Computed values

crystal, symmetry, case, functional, remark, vacuum work function [eV]
Ca1 Cu2 Ge1(10-10) surface, P63/mmc, t_film = 10.7 Å, DFT-LDA, -, 3.6
N3 Sc2 Y1(001) surface, P4/nmm, t_film = 13.8 Å, DFT (PBEsol), -, 2.7
As5 P1 Sc6(010) surface, C2/m, t_film = 17.1 Å, HSE06 hybrid DFT, -, 4.3
Ir2 Ti3 W1, -, "(110) surface slab, ~9 Å thick ({110} of the parent cubic lattice), outermost Ir replaced by Co", DFT (PBEsol), -, 4.3
titanium(II) selenide (TiSe), -, "(11-20) surface slab, with a thickness of about 8 Å", BLYP, -, 3.5
Ti2GaC MAX phase(11-20) surface, -, t_film = 7.6 Å, DFT (PBEsol), -, 3.2
Ag6 Ca1 Sr2, -, "(10-10) surface slab, approximately 7 Å in thickness, {11-20}-oriented in the parent hexagonal frame, cadmium in place of the outermost silver", r2SCAN meta-GGA, -, 3.5
Sb1 Sc1 Se3, -, "cadmium-for-antimony substitution in a sheet, on 1 of 4 sublattice sites", HSE06 hybrid DFT, doubtful, 6.4
YHfNi, P4/nmm, "(100) surface, 13.3 Å film", HSE06 hybrid DFT, -, 3.2
PtIn2, I4/mcm, "(101) surface, 4.2 Å film", AM05, -, 4.2
Pt2 Sc1 Zn1(100) surface, I-4m2, t_film = 7.6 Å, HSEsol, -, 4.3
Ga2 Hf1 Y2, -, "(100) surface slab, thickness ≈ 14 Å, indices referred to the ordered cell", r2SCAN meta-GGA, -, 3.3